According to DFT-r2SCAN, Zr15VO32 (P1) has a formation energy of -3.64 eV/atom.